First-principles data

VMo (space group Cmm2, no. 35) by r2SCAN meta-GGA -> D(E) averaged from about 0.2 eV below to about 0.2 eV above E<sub>F</sub> 0.827 states/eV per atom, orientationally averaged unscreened plasma frequency 6.769 eV, ρ × λ (directional average) 6.614 10⁻¹⁶ Ω m²
RuAg4 (space group R-3m), on the lattice of RuPt4 by DFT (PBEsol) -> softest optical mode frequency at q = 0 (negative if unstable) 59.54 cm^-1
Mg2Zn3S4Te (space group R3m), +1.5% biaxial strain in the (0001) plane by HSE06 hybrid DFT -> theoretical direct gap E<sub>g</sub>,dir 1.232 eV, energy difference ΔE with respect to the unstrained lattice 3.631 meV per atom, average in-plane stress (tensile positive) 1.661 GPa
FrCdICl<sub>2</sub> (space group P4/mmm, no. 123) by r2SCAN meta-GGA (remark: doubtful: the cell and its end members may not have kept one structure) -> enthalpy of mixing ΔH<sub>mix</sub> from the Pm-3m end members FrCdCl<sub>3</sub> and FrCdI<sub>3</sub> 42.23 meV per atom
In<sub>2</sub>GaP<sub>2</sub>As (space group I-4m2, no. 119), biaxially strained by +3% in the (001) plane by BEEF-vdW -> energy difference ΔE with respect to the unstrained lattice 11.52 meV per atom, average in-plane stress (tensile positive) 2.329 GPa
Ba3Lu2O6 (space group I4/mmm) by RS-DDH+SOC -> theoretical band gap 4.63 eV
Zn<sub>3</sub>PI<sub>3</sub> (space group Pm, no. 6) by DFT (PBEsol) (remark: doubtful: two programs disagree under PBEsol) -> directionally averaged hole effective mass (harmonic mean) 0.701 m0
In2Ga3As3Bi2 (space group R3m) by PET-OMat-S (machine-learned potential) -> bulk elastic modulus 41 GPa